Calculated properties

At the RPBE level, a single Cu adatom on two layers of pseudomorphic Cu on Ru(0001) (remark: the same calculation in r2SCAN+rVV10 missed its lab check on metal adatoms; the added element's arrangement is assumed) shows an adsorption energy referenced to the isolated gas-phase atom (negative if bound) of -2.268 eV. At the HSE06 level, the Fe interstitial in aluminium nitride (defect charge of +2) shows a Fe–N distance to the 3 nearest N neighbors of 2.07 Å, a Fe–N stretching force constant for the 3 nearest N neighbors of 6.6 eV/Å², a Fe–N distance (4th to 6th nearest N atoms) of 2.15 Å, a bond-stretching force constant k between Fe and its 4th through 6th closest N atoms of 3.2 eV/Å², a Fe–Al distance to the 3 nearest Al neighbors of 2.18 Å and a Fe–Al stretching force constant for the 3 nearest Al neighbors of 11.5 eV/Å². According to r²SCAN+rVV10//rev-vdW-DF2, the elementary step CF3C(O)CC(CF3)O* + * → CF2C(O)CC(CF3)O* + F* on Cu(111) (remark: not checked against measurements) has a surface reaction energy ΔE, each adsorbate in its own cell of 0.36 eV. According to r²SCAN+rVV10, the reaction O-H* + O-Sn(NMe2)3* → (O)2Sn(NMe2)2* + HNMe2 (later ligand exchange; following O-H* + Sn(NMe2)4 → O-Sn(NMe2)3* + HNMe2; the grafted Sn is bonded to one O and one OH of the surface) on hydroxylated rutile-phase SnO2(110) bearing 4.7 terminal and 4.7 bridging OH groups per nm² (1.29 nm² supercell) (remark: sensitive to the slab's thickness) has a Bader charge on the reacting Sn atom in the transition state of 2.29 e and a Bader charge on the reacting N atom in the transition state of -1.20 e. At the PBEsol ΔSCF on r²SCAN+rVV10 geometries level, a surface O atom (bonded to Si, and to Ru of the adsorbate; accepting an H bond from O; 0.5 Å below the adsorbate-free surface's top heavy atom) beside the adsorbed product of the step O-H* + Ru(EtCp)(dmpd) → O-Ru(EtCp)* + Hdmpd (dmpd = 2,4-dimethylpentadienyl) on (101) surface of α-cristobalite SiO2 with a single-silanol density of 4.9 nm⁻² (adsorbed at an areal density of 0.61/nm²) (remark: its lab check passed, but had no case like this; the product may have lower forms) shows a BE(O 1s) relative to E_vac of the surface prior to adsorption (single-line experimental calibration) of 535.97 eV and an O 1s CLS relative to the substrate component of -1.97 eV. According to r²SCAN+rVV10, Li/Al co-substituted wurtzite ZnO with cation-site fractions of 4.17% Li and 4.17% Al (relaxed lattice parameters and positions (zero stress), one Zn44Li2Al2O48 SQS, no configurational averaging) (remark: not checked against measurements) has a thickness-extensional coupling factor squared, k_t² of 8.8 %. At the B2GP-PLYP-D3(BJ)//ωB97X-D3(BJ) level, the gas-phase dissociative ionization e⁻ + SbH2Me → SbH2⁺ + CH3 + 2 e⁻ (remark: not checked against measurements) shows a thermochemical reaction threshold ΔE(0 K) of 10.94 eV. At the r²SCAN level, the Si vacancy in dizirconium silicide [I4/mcm] (remark: not checked against measurements) shows a migration volume ΔVm along [001] of 3.3 Å^3, a Vineyard attempt frequency along c of 22 THz and a magnitude of the imaginary frequency at the saddle point along c of 5.4 THz. According to r²SCAN, an O atom (bonded to 1 In and 2 Ga; 2.46 Å from the defect) at interstitial H (charge -1; as H on metal; nearest metals Ga at 1.8 Å, In at 1.8 Å, In at 2.9 Å, Ga at 3.0 Å and Ga at 3.3 Å) in non-crystalline In-Ga oxide of metal composition In:Ga = 2:1 (remark: not checked against measurements; a learned potential made the glass; usually not the lowest form at this charge; without the cell's charged background, about 0.2 eV higher per unit of positive charge; with the core hole its sign may differ) has an initial-state ΔBE(O 1s) vs. the O mean in the defect-free film of -0.55 eV and an O 1s binding energy shift in the initial-state approximation, relative to the same atom without the defect of -0.09 eV. According to DD-PBE0, interstitial hydrogen in amorphous In2O3 (mean value over the sites) (remark: a learned potential made the glass; not checked against measurements; in r2SCAN it would probably ionise first at some sites; a larger cell would probably lower r2SCAN's barrier at some sites) has an Ea,min of a single metal-to-metal H hop, q = -1 of 0.76 eV. According to LAK on r²SCAN geometries, gallium-doped SiGe (F-43m) with a dopant concentration of 8.7×10²⁰ atoms/cm³ (3.7% of the germanium replaced) (ordered alloy, periodic dopants in charge state q = 0, undoped lattice parameters from r2SCAN, w/o SOC) (remark: the same calculation in HSE06 missed its lab check) has a computed shift in band-gap energy when the undoped host is given as many holes, balanced by a uniform negative background charge of 0.018 eV, an optical mass of the pristine host at the same hole density with compensating jellium of 0.343 m0 and an unscreened plasma frequency ħω_p (undoped host, same hole density, compensating jellium) of 1.87 eV. At the harmonic transition-state theory on rev-vdW-DF2 level, the loss of one H atom from adsorbed TiHNCl to the N/Ti-terminated TiN(100) surface, leaving TiNCl* and H* (remark: this method missed its lab check on barriers) shows a log10 of the forward rate constant in s⁻¹ at 200 °C of -3.6, a log10 of the forward rate constant in s⁻¹ at 300 °C of -0.6, a log10 of the forward rate constant in s⁻¹ at 400 °C of 1.5 and a log10(k_rev/s⁻¹) at 300 °C, per site at unit coverages of 9.4. At the HSE06 ΔSCF on r²SCAN geometries level, the Li interstitial in zinc monoxide (charge +1, atom: Zn with 4 O at 1.90 to 2.05 Å and 1 Li at 2.40 Å, 2.4 Å from the defect) (remark: such values missed their lab check, which had only other elements) shows a Zn 2p core-level shift (CLS) referenced to the ideal bulk crystal of 0.74 eV. According to HSE06, substitutional H on the Se site in freestanding 1T-PtSe2 monolayer (remark: depends on the cell's size; a hybrid suits the metal reservoir poorly; a lower bound, as the guest's own compounds aren't counted; not checked against measurements) has a defect formation energy in the neutral charge state, Pt-rich limit, H2 gas as the H reservoir of 1.17 eV and a defect formation energy in the neutral charge state, Se-rich limit, H2 gas as the H reservoir of 1.95 eV. According to LDA, Sc-substituted AlN in the layered hexagonal phase, kept flat, with Sc at 27.1% cation-site occupancy (lattice-matched in plane to wurtzite (0001), biaxially strained by -1%, one SQS supercell (Al35Sc13N48)) (remark: not checked against measurements) has an a of 3.179 Å and a lattice parameter c of 4.442 Å. At the PBEsol + Kubo-Greenwood level, antisite mixing between the sublattices of AlIr [Pm-3m] (long-range order parameter S = 0.00, with 1 fully ordered and 0 fully disordered, static lattice, directionally averaged) (remark: not checked against measurements; the lattice partly rebuilt itself on relaxing; a cell changed shape, which a film might not allow) shows a ρ0 of 226 μΩ·cm.